First-principles data

1. Sc2Pd6Ga (R-3m): r²SCAN (ρλ)_max (worst transport axis) 26.7 ×10⁻¹⁶ Ω m²